First-principles data

ωB97M-V//r2SCAN+rVV10 gives the reaction SiHCl(g) → SiHCl* (addition to dangling bonds; one Si atom bonds to the bare site) at a bare C atom on otherwise H-covered (000-1) surface of 4H-SiC (C-H at a neighbouring site, 0.98 nm² periodic surface cell) (remark: not checked against measurements) an overall reaction energy, from the separated reactants to the product of -3.00 eV. rev-vdW-DF2//r2SCAN+rVV10 gives the reaction MoOF4 → MoOF3* + F* at a full inhibitor layer of acetic acid (bound by AcOH + NH2* → C2H3O2* + NH3; 4.3 per nm²) on amorphous Si₃N₄ with 4.3 NH₂ and 4.3 NH per 100 Å² of surface (surface cell area 1.16 nm²) (remark: not checked against measurements; its edge-sharing tetrahedra may be unusually reactive; one patch of a glass that a learned potential made; other bonds change too; the slab has a lower form) a ΔEr for forming the adsorbed products from the non-interacting reactants of -1.15 eV. r2SCAN+rVV10//rev-vdW-DF2 gives the dissociation of adsorbed SiCl₄ into adsorbed SiCl₃ and Cl on Rh(211) (remark: not checked against measurements; the slab's lower magnetic state isn't used) a reaction energy with each species adsorbed separately of -2.41 eV. HSE06-D3(BJ)//r2SCAN+rVV10 with a ωB97M-V cluster correction gives the etch step (*Si)2(*SiCl)Si• + COF2(g) → (*Si)2(*SiCl)SiF + COF(g) (the dangling bond taking F from COF2) on Cl/Si(100)-(2×1) with Cl-Si-Si-Cl dimers (cell area 1.18 nm²) (remark: not checked against measurements) an E(separated products) − E(separated reactants) of -0.45 eV, an energy change on forming the adsorbed products from the separated reactants of -0.60 eV and a desorption energy E_des of the volatile product of 0.15 eV. rev-vdW-DF2 on r2SCAN+rVV10 geometries gives the reaction Zr-O + HCl → Zr-Cl + H-O of one molecule with one Zr-O bond in amorphous-phase ZrO₂ (local geometry of one site selected for a low transition state: Zr–O 2 Å, Zr–O–Zr 146°, 6 O nearest neighbours at the attacked Zr, 2 Zr at the leaving O) (remark: the same calculation in r2SCAN+rVV10 missed its lab check on reaction energies; a learned potential made the glass; other bonds change too; the search is unsure in glasses with a metal; the molecule falls apart with next to no barrier; the attacked bond doesn't fully break) an energy change on reaction, starting from the free gas and the gas-free glass (negative when favoured) of -0.29 eV. rev-vdW-DF2 predicts that the reaction Ru(CH2)Cp(CO)2* → RuCp(CO)2* + CH2* on Ru(0001) (remark: this method puts whole depositions too far uphill) has a reaction energy with each species adsorbed separately of -0.72 eV. rev-vdW-DF2 gives the reaction MoO2(CH3C(O)CHC(CH2)O)(acac)* → MoO2(acac)* + CH3C(O)CHC(CH2)O* on Mo(111) (acac: acetylacetonate) (remark: this method puts whole depositions too far uphill) a reaction energy with each species adsorbed separately of -0.48 eV. optB88-vdW//rev-vdW-DF2 predicts that CH₂CHC* → CHCHC* + H* on C49 TiSi₂(021) (Si-terminated, a < c < b setting) (remark: not checked against measurements) has a reaction energy with each species adsorbed separately of -0.23 eV. r2SCAN+rVV10 predicts that the reaction O-H* + Si(nBu)(OH)3 → O-Si(nBu)(OH)2* + H2O (Si(nBu)(OH)3 = butyltrihydroxysilane) on non-crystalline SiO₂ with 4.1 surface OH groups per square nanometer (surface cell area 1.45 nm²) (remark: not checked against measurements; one patch of a glass that a learned potential made; the slab has a lower form) has a ΔEr for forming the adsorbed products from the non-interacting reactants of -1.51 eV, a ΔE, separated reactants → separated products of -0.87 eV, a reaction energy from the separated reactants to the separated products, with the surface annealed of -1.05 eV and an energy required to desorb the gaseous product of 0.64 eV. rev-vdW-DF2 predicts that the dissociation of MoO₂(HCl)(NH)Cl* into MoO₂(NH)Cl* and HCl* on Mo/N-terminated β-Mo₂N(001) (remark: this method puts whole depositions too far uphill; the program warned about an electronic state) has a reaction energy with each species adsorbed separately of -0.07 eV. optB88-vdW//rev-vdW-DF2 predicts that CH₂N* → HCN* + H* on the Si-terminated CoSi₂(111) surface (remark: not checked against measurements) has a reaction energy with each species adsorbed separately of 0.28 eV. rev-vdW-DF2 predicts that TaBr₄* → TaBr₃* + Br* on the Al-terminated Al₃Ta(110) surface (remark: this method puts whole depositions too far uphill) has a reaction energy with each species adsorbed separately of -0.06 eV. rev-vdW-DF2 predicts that the reaction Pt(cyclo[CH2CH2CHCHCH2CHCHCH])* → Pt* + cyclo[CH2CH2CHCHCH2CHCHCH]* on Si-terminated PtSi(011) (axes b < a < c) (remark: this method puts whole depositions too far uphill; the surface itself rearranges) has a reaction energy with each species adsorbed separately of 0.73 eV. rev-vdW-DF2 predicts that the dissociation of adsorbed SiCl₂(CH₃)₂ into adsorbed SiCl(CH₃)₂ and Cl on Cu(111) (remark: not checked against measurements) has a reaction energy with each species adsorbed separately of -0.33 eV. ωB97M-V//r2SCAN+rVV10 with a CCSD(T) cluster correction gives the reaction SiH2(g) → SiH2* (addition to dangling bonds; the Si atom bridges the two sites) at the two atoms of one dimer (bare Ge and bare Ge) on otherwise H-covered Si(001)-2×1 (2.36 nm² cell) (remark: not checked against measurements; a structure isn't fully relaxed; other bonds change too; the product isn't quite the equation's) an overall reaction energy, from the separated reactants to the product of -2.41 eV. rev-vdW-DF2//r2SCAN+rVV10 predicts that the etch step SF4(g) → 2 F (each on 1 Hf) + SF2 (on 1 O) (SF4 breaking its S-F bond) on clean amorphous HfO₂ surface (1.19 nm² supercell) (remark: not checked against measurements; one patch of a glass that a learned potential made) has a reaction energy ΔEr from the isolated reactants to the product of -3.27 eV. HSE06-D3(BJ)//r2SCAN+rVV10 predicts that the ligand transfer F* + Zn(CH3)2 → CH3* + ZnF(CH3), which hands CH3 to a top Zn atom (originally bonded to 4 F and 1 O) on fluorinated wz-ZnO(10-10), 11.9 F nm⁻² (1.34 nm² supercell) (remark: not checked against measurements; other bonds change too; the surface is metastable, as it has a lower form) has an E_rxn, isolated reactants to isolated products of 0.46 eV, an energy of the adsorbed product state with respect to the separated reactants of -0.89 eV and a ΔE_des of the gaseous product of 1.36 eV. r2SCAN+rVV10//rev-vdW-DF2 predicts that AlBrI₂* → AlBrI* + I* on the Al-terminated Al₃Ti(110) surface (remark: this method puts whole depositions too far uphill) has a reaction energy with each species adsorbed separately of -0.03 eV. optB88-vdW//rev-vdW-DF2 gives the reaction Ir(acac)3* → Ir(CH3C(O)CC(CH3)O)(acac)2* + H* on Ir(111) precovered with 15.5 Si per nm² (1.61 nm² cell, acac: acetylacetonate) (remark: this method puts whole depositions too far uphill; an adsorbed state may be short-lived) a reaction energy with each species adsorbed separately of -1.61 eV. optB88-vdW//rev-vdW-DF2 gives the reaction Ti(N(CH3)2)2CpN* → Ti(N(CH3)2)2(Cp)* + N* on N/Ti-terminated TiN(100) (remark: this method puts whole depositions too far uphill) a reaction energy with each species adsorbed separately of 1.58 eV. r2SCAN+rVV10 predicts that the etch step *WOCl2 + *Cl → WOCl3(g) (the W is an adatom, and takes Cl from the terrace) on Cl-covered W(110) (3.5 Cl atoms per nm² on the terrace) (1.13 nm² supercell) (remark: not checked against measurements; the product is barely a minimum) has a reaction energy with the products still adsorbed of 0.66 eV. r2SCAN+rVV10 predicts that the reaction O-H* + (O)2TiCl2* → (O)3TiCl* + HCl (later ligand exchange; following O-H* + TiCl4 → O-TiCl3* + HCl and then O-H* + O-TiCl3* → (O)2TiCl2* + HCl; the grafted Ti is bonded to two O of the surface) on OH-terminated anatase TiO₂(001) with 4.7 terminal OH groups per nm² (1.28 nm² supercell) (remark: not checked against measurements; may be largely strain) has a reaction energy ΔEr to the isolated products of 1.06 eV, a ΔEr to the adsorbed product state, prior to desorption of 0.75 eV and an energy of desorption of the gaseous product of 0.31 eV. optB88-vdW//rev-vdW-DF2 gives the reaction Co(tmeda)Cl* → Co(tmeda)* + Cl* on Al/Co-terminated CoAl(110) (tmeda: tetramethylethylenediamine) (remark: this method puts whole depositions too far uphill) a reaction energy with each species adsorbed separately of -0.66 eV. rev-vdW-DF2 gives the reaction CNH* → CN* + H* on Si-terminated tetragonal MoSi2(112) (remark: not checked against measurements) a reaction energy with each species adsorbed separately of -0.12 eV.